Calculated properties

r²SCAN+rVV10 gives BC2N (Pm) (orbitals: B C N) a monolayer CBM N(p) fraction of 27 %.